DFT results

| Crystal | Case | Method | Remark | Result |
|---|---|---|---|---|
| reaction Ni(Cp)* → Ni* + (Cp)* on Al/Ni-terminated NiAl(110) precovered with 12.8 Al per nm² | slab cell with a surface area of 0.94 nm² | harmonic transition-state theory on rev-vdW-DF2 | this method missed its lab check on clean surfaces' barriers; the barrier may be too high, as the path starts above the reactants' lowest state; the saddle is mainly another motion than the bond's breaking | log10 of the forward rate constant in s⁻¹ (200 °C) 3.0; log10 of the forward rate constant in s⁻¹ (300 °C) 4.8; log10 of the forward rate constant in s⁻¹ (400 °C) 6.1 |
| CCCCC(a) → CCCC(a) + C(a), IrAl(110), Al/Ir termination | - | harmonic transition-state theory on r2SCAN+rVV10//rev-vdW-DF2 | the same calculation in rev-vdW-DF2 missed its lab check on barriers | log10 of the forward rate constant in s⁻¹ (200 °C) -9.8; log10 of the forward rate constant in s⁻¹ (300 °C) -5.9; log10 of the forward rate constant in s⁻¹ (400 °C) -3.1; log10 of the backward rate constant in s⁻¹ (300 °C, per site at unit coverages) -3.4 |
| reaction Rh(acac)(cod)* → Rh(cod)* + acac* on Rh(111) precovered with 1.3 acac per nm² | 1.57 nm² cell, acac: acetylacetonate, cod: 1,5-cyclooctadiene | harmonic transition-state theory on RPBE//rev-vdW-DF2 | may be too fast, as any rise to the separated fragments isn't counted; the reactant is unbound in this method, so this means little | log10 of the forward rate constant in s⁻¹ (200 °C) 12.4; log10 of the forward rate constant in s⁻¹ (300 °C) 12.7; log10 of the forward rate constant in s⁻¹ (400 °C) 12.8 |
| cyclo[C(CH₂CH₃)CH₂CH₂CH₂CH₂]* + * → cyclo[C(CH₂CH₃)CH₂CH₂CH₂CH]* + H* over Ru(10-15) | - | harmonic transition-state theory on r2SCAN+rVV10//rev-vdW-DF2 | the same calculation in rev-vdW-DF2 missed its lab check on barriers | log10 of the forward rate constant in s⁻¹ (200 °C) 13.0; log10 of the forward rate constant in s⁻¹ (300 °C) 13.1; log10 of the forward rate constant in s⁻¹ (400 °C) 13.1; log10 of the backward rate constant in s⁻¹ (300 °C, per site at unit coverages) 4.5 |
| dissociation of adsorbed W(OH) into WO* and H* on Si-terminated t-WSi₂(112) (tetragonal) | - | harmonic transition-state theory on rev-vdW-DF2 | this method missed its lab check on barriers; the barrier may be too low, as DFT didn't follow the whole path | log10 of the forward rate constant in s⁻¹ (200 °C) 0.5; log10 of the forward rate constant in s⁻¹ (300 °C) 2.6; log10 of the forward rate constant in s⁻¹ (400 °C) 4.0; log10 of the backward rate constant in s⁻¹ (300 °C, per site at unit coverages) -1.3 |
| the reaction SiHF2* → SiF2* + H* on Co/Si-terminated CoSi2(110) | - | harmonic transition-state theory on rev-vdW-DF2 | this method missed its lab check on barriers | log10 of the forward rate constant in s⁻¹ (200 °C) 12.6; log10 of the forward rate constant in s⁻¹ (300 °C) 12.7; log10 of the forward rate constant in s⁻¹ (400 °C) 12.9; log10 of the backward rate constant in s⁻¹ (300 °C, per site at unit coverages) 12.7 |
| the reaction C2H4* → CH2CH* + H* on Co(0001) | - | harmonic transition-state theory on rev-vdW-DF2 | this method missed its lab check on barriers | log10 of the forward rate constant in s⁻¹ (200 °C) 8.7; log10 of the forward rate constant in s⁻¹ (300 °C) 9.5; log10 of the forward rate constant in s⁻¹ (400 °C) 10.0; log10 of the backward rate constant in s⁻¹ (300 °C, per site at unit coverages) 8.8; log10 of the reaction probability per collision from the gas (300 °C) 0.0 |
| loss of one I atom from adsorbed SiIN(CH₃)₂ to the surface, forming SiN(CH₃)₂* and I*, on Si-terminated TiSi₂ (C54) (111) | - | harmonic transition-state theory on r2SCAN+rVV10//rev-vdW-DF2 | the same calculation in rev-vdW-DF2 missed its lab check on barriers | log10 of the forward rate constant in s⁻¹ (200 °C) 8.7; log10 of the forward rate constant in s⁻¹ (300 °C) 9.6; log10 of the forward rate constant in s⁻¹ (400 °C) 10.2; log10 of the backward rate constant in s⁻¹ (300 °C, per site at unit coverages) 9.6 |
| splitting of chemisorbed C₂H₆ into adsorbed C₂H₅ and a hydrogen adatom on Al-terminated RuAl(100) | - | harmonic transition-state theory on rev-vdW-DF2 | this method missed its lab check on barriers | log10 of the forward rate constant in s⁻¹ (200 °C) -2.4; log10 of the forward rate constant in s⁻¹ (300 °C) -0.1; log10 of the forward rate constant in s⁻¹ (400 °C) 1.5; log10 of the backward rate constant in s⁻¹ (300 °C, per site at unit coverages) 1.0; log10 of the reaction probability per collision from the gas (300 °C) -12.2 |
| protonation of adsorbed acac by H₂O₂* to form Hacac* and OOH* on Ir(111) | Hacac: acetylacetone (enol), acac: acetylacetonate | harmonic transition-state theory on optB88-vdW//rev-vdW-DF2 | the same calculation in rev-vdW-DF2 missed its lab check on barriers; a lower minimum lies just before the saddle | log10 of the forward rate constant in s⁻¹ (200 °C, per site at unit coverages) 12.4; log10 of the forward rate constant in s⁻¹ (300 °C, per site at unit coverages) 12.6; log10 of the forward rate constant in s⁻¹ (400 °C, per site at unit coverages) 12.7 |
| CH₃NC(CH₃)NCH* + O* -> CH₃NC(CH₃)NC* + OH* on Cu (111) | - | harmonic transition-state theory on optB88-vdW//rev-vdW-DF2 | the same calculation in rev-vdW-DF2 missed its lab check on barriers | log10 of the forward rate constant in s⁻¹ (200 °C, per site at unit coverages) 5.8; log10 of the forward rate constant in s⁻¹ (300 °C, per site at unit coverages) 7.1; log10 of the forward rate constant in s⁻¹ (400 °C, per site at unit coverages) 8.0; log10 of the backward rate constant in s⁻¹ (300 °C, per site at unit coverages) 2.8 |
| reaction TaH3(Cp)* → TaH3* + (Cp)* on N-terminated ε-TaN(10-11) | - | harmonic transition-state theory on optB88-vdW//rev-vdW-DF2 | the same calculation in rev-vdW-DF2 missed its lab check on barriers; a much lower path may exist; DFT didn't follow the whole path | log10 of the forward rate constant in s⁻¹ (200 °C) -4.7; log10 of the forward rate constant in s⁻¹ (300 °C) -1.6; log10 of the forward rate constant in s⁻¹ (400 °C) 0.6; log10 of the backward rate constant in s⁻¹ (300 °C, per site at unit coverages) 4.9 |
| decomposition of SiHI* into SiH* and I* over Ni/Si-terminated NiSi(010) (lattice constants ordered b < a < c) | - | harmonic transition-state theory on RPBE//rev-vdW-DF2 | - | log10 of the forward rate constant in s⁻¹ (200 °C) 10.5; log10 of the forward rate constant in s⁻¹ (300 °C) 10.9; log10 of the forward rate constant in s⁻¹ (400 °C) 11.1; log10 of the backward rate constant in s⁻¹ (300 °C, per site at unit coverages) 7.9 |
| the reaction Sc(Cp)* → Sc(cyclo[CCHCHCHCH])* + H* on Al/Sc-terminated Al3Sc(111) precovered with 13.8 Al per nm² | 1.16 nm² cell | harmonic transition-state theory on optB88-vdW//rev-vdW-DF2 | the same calculation in rev-vdW-DF2 missed its lab check on clean surfaces' barriers | log10 of the forward rate constant in s⁻¹ (200 °C) -3.6; log10 of the forward rate constant in s⁻¹ (300 °C) -0.8; log10 of the forward rate constant in s⁻¹ (400 °C) 1.2 |
| CH₃Br(a) → CH₃(a) + Br(a) on the Mo(321) facet | - | harmonic transition-state theory on r2SCAN+rVV10//rev-vdW-DF2 | the same calculation in rev-vdW-DF2 missed its lab check on barriers | log10 of the forward rate constant in s⁻¹ (200 °C) 11.6; log10 of the forward rate constant in s⁻¹ (300 °C) 11.8; log10 of the forward rate constant in s⁻¹ (400 °C) 11.9; log10 of the backward rate constant in s⁻¹ (300 °C, per site at unit coverages) -13.7; log10 of the reaction probability per collision from the gas (300 °C) 0.0 |
| C–H bond scission in C5H6* to give C5H5* and H* on Ni(111) | - | harmonic transition-state theory on r2SCAN+rVV10//rev-vdW-DF2 | the same calculation in rev-vdW-DF2 missed its lab check on barriers | log10 of the forward rate constant in s⁻¹ (200 °C) 12.1; log10 of the forward rate constant in s⁻¹ (300 °C) 12.3; log10 of the forward rate constant in s⁻¹ (400 °C) 12.4; log10 of the backward rate constant in s⁻¹ (300 °C, per site at unit coverages) 4.9; log10 of the reaction probability per collision from the gas (300 °C) 0.0 |
| dissociation of adsorbed Ta(C₂H₅)I₄ into adsorbed TaI₄ and C₂H₅ on the Al-terminated Al₃Ta(110) surface | - | harmonic transition-state theory on r2SCAN+rVV10//rev-vdW-DF2 | the same calculation in rev-vdW-DF2 missed its lab check on barriers | log10 of the forward rate constant in s⁻¹ (200 °C) 8.8; log10 of the forward rate constant in s⁻¹ (300 °C) 9.5; log10 of the forward rate constant in s⁻¹ (400 °C) 9.9; log10 of the backward rate constant in s⁻¹ (300 °C, per site at unit coverages) -0.2 |
| reaction Ti(CH3CH(CH2)CH3)I3* → Ti(CH3C(CH2)CH3)I3* + H* on Al-terminated γ-TiAl(110) | - | harmonic transition-state theory on optB88-vdW//rev-vdW-DF2 | the same calculation in rev-vdW-DF2 missed its lab check on barriers; further bonds break past the saddle | log10 of the forward rate constant in s⁻¹ (200 °C) 3.0; log10 of the forward rate constant in s⁻¹ (300 °C) 4.8; log10 of the forward rate constant in s⁻¹ (400 °C) 6.1; log10 of the backward rate constant in s⁻¹ (300 °C, per site at unit coverages) 5.3 |
| cyclo[C(CH₂CH₃)(SiCl₂)CHCHCHCH]* to cyclo[C(CH₂CH₃)(SiCl)CHCHCHCH]* + Cl* over Ni-terminated δ-Ni₂Si(100) (axes b < a < c) | - | harmonic transition-state theory on optB88-vdW//rev-vdW-DF2 | the same calculation in rev-vdW-DF2 missed its lab check on barriers | log10 of the forward rate constant in s⁻¹ (200 °C) 9.8; log10 of the forward rate constant in s⁻¹ (300 °C) 10.3; log10 of the forward rate constant in s⁻¹ (400 °C) 10.7; log10 of the backward rate constant in s⁻¹ (300 °C, per site at unit coverages) 10.3 |
| the reaction CH2NH* → CHNH* + H* on Mo/N-terminated β-Mo2N(001) | - | harmonic transition-state theory on optB88-vdW//rev-vdW-DF2 | the same calculation in rev-vdW-DF2 missed its lab check on barriers | log10 of the forward rate constant in s⁻¹ (200 °C) 9.6; log10 of the forward rate constant in s⁻¹ (300 °C) 10.2; log10 of the forward rate constant in s⁻¹ (400 °C) 10.6; log10 of the backward rate constant in s⁻¹ (300 °C, per site at unit coverages) 8.8; log10 of the reaction probability per collision from the gas (300 °C) 0.0 |
| the reaction WO(OH)Cl2* → WO2Cl2* + H* on W(110) | - | harmonic transition-state theory on RPBE//rev-vdW-DF2 | - | log10 of the forward rate constant in s⁻¹ (200 °C) 5.5; log10 of the forward rate constant in s⁻¹ (300 °C) 6.7; log10 of the forward rate constant in s⁻¹ (400 °C) 7.6 |
| dissociation of adsorbed SiF₃CH₃ into adsorbed CH₃ and SiF₃ on the Si-terminated NbSi₂(10-12) surface | - | harmonic transition-state theory on r2SCAN+rVV10//rev-vdW-DF2 | the same calculation in rev-vdW-DF2 missed its lab check on barriers; the surface itself rearranges; a much lower path may exist; DFT didn't follow the whole path | log10 of the forward rate constant in s⁻¹ (200 °C) -0.2; log10 of the forward rate constant in s⁻¹ (300 °C) 1.8; log10 of the forward rate constant in s⁻¹ (400 °C) 3.1; log10 of the backward rate constant in s⁻¹ (300 °C, per site at unit coverages) -0.8; log10 of the reaction probability per collision from the gas (300 °C) -11.0 |
| splitting of chemisorbed SiBr₂I into adsorbed SiBrI and a bromine adatom on Si-terminated Mo₃Si(110) | - | harmonic transition-state theory on RPBE//rev-vdW-DF2 | - | log10 of the forward rate constant in s⁻¹ (200 °C) 9.9; log10 of the forward rate constant in s⁻¹ (300 °C) 10.4; log10 of the forward rate constant in s⁻¹ (400 °C) 10.8; log10 of the backward rate constant in s⁻¹ (300 °C, per site at unit coverages) 10.5 |
| the reaction CHNH2* → CHNH* + H* on N/Ti-terminated TiN(100) | - | harmonic transition-state theory on r2SCAN+rVV10//rev-vdW-DF2 | the same calculation in rev-vdW-DF2 missed its lab check on barriers; the barrier may be too low, as DFT didn't follow the whole path | log10 of the forward rate constant in s⁻¹ (200 °C) 4.3; log10 of the forward rate constant in s⁻¹ (300 °C) 6.1; log10 of the forward rate constant in s⁻¹ (400 °C) 7.3; log10 of the backward rate constant in s⁻¹ (300 °C, per site at unit coverages) 4.5 |
| dissociation of adsorbed SiClI into SiI* and Cl* on Si-terminated t-MoSi₂(112) (tetragonal) | - | harmonic transition-state theory on rev-vdW-DF2 | this method missed its lab check on barriers | log10 of the forward rate constant in s⁻¹ (200 °C) 9.6; log10 of the forward rate constant in s⁻¹ (300 °C) 10.1; log10 of the forward rate constant in s⁻¹ (400 °C) 10.4 |
| the reaction Ta(N(CH3)2)2* → Ta(N(CH3)2)* + N(CH3)2* on Si-terminated TaSi2(10-12) | - | harmonic transition-state theory on rev-vdW-DF2 | this method missed its lab check on barriers | log10 of the forward rate constant in s⁻¹ (200 °C) 7.2; log10 of the forward rate constant in s⁻¹ (300 °C) 8.3; log10 of the forward rate constant in s⁻¹ (400 °C) 9.0; log10 of the backward rate constant in s⁻¹ (300 °C, per site at unit coverages) 7.8 |
| reaction Ir(EtCp)(cod)* + H* → Ir(cod)* + EtCpH* on Si-terminated IrSi(011) (axes b < a < c) | EtCpH: 1-ethylcyclopentadiene, cod: 1,5-cyclooctadiene | harmonic transition-state theory on RPBE//rev-vdW-DF2 | the path may rise further; the barrier may be far too high, as the path may not begin at the reactant's lowest pose; only an estimate, as no saddle converged | log10 of the forward rate constant in s⁻¹ (200 °C, per site at unit coverages) -6.2; log10 of the forward rate constant in s⁻¹ (300 °C, per site at unit coverages) -3.0; log10 of the forward rate constant in s⁻¹ (400 °C, per site at unit coverages) -0.8; log10 of the backward rate constant in s⁻¹ (300 °C, per site at unit coverages) -20.2 |